Computed values

Formula; Space group; observed; Method; Energy of formation [eV per atom]
AlAuO2; R-3m; -; vdW-DF-cx; -1.99
lead orthosilicate; Imm2; Pb2SiO4 (phase not stated): formation enthalpy -312.7 kcal/mol, or -1.937 eV/atom (298 K); r2SCAN; -2.00
TiCaLi2O4; Pnma; -; r2SCAN; -2.93
Na3TeF; P6_3/mmc; -; r2SCAN; -1.84
InLi3Te2I2; P4/mmm; -; r2SCAN+rVV10; -0.91
Pb8AuCs6; R-3; -; r2SCAN; -0.32
Ga7Au4Ca3; Immm; -; r2SCAN; -0.56
AlKCs2Cl6; Fm-3m; -; r2SCAN+rVV10; -2.21